First-principles data

Formula; Symmetry; Method; Result
ScHf2ZrN4; P4/mmm; r2SCAN; "crystal density 9.81 g/cm^3; E_hull (compound itself excluded from the hull) 29 meV per atom; cohesive energy E_c 7.21 eV atom⁻¹; density of states at the Fermi level 0.26 per eV per atom"
Ag2PdI6; C2/m; HSE06 with spin-orbit coupling; theoretical band gap 1.1 eV